Computed values

r2SCAN+rVV10 run on Sn2Sb2O5 [P21/c] finished: heat of formation = -1.51 eV atom⁻¹